DFT results

monoclinic hafnium dioxide [P2_1/c], W_Hf-S_O pair, charge -1, spin 3/2, on the O site with 3 Hf at a mean 2.08 Å, about C1 symmetry
functional: PBEsol on HSE06 geometries
net spin on all the Hf atoms: 0.24 electrons
net spin on all the O atoms: 0.68 electrons
net spin on all the S atoms: 0.10 electrons
net spin on all the W atoms: 1.99 electrons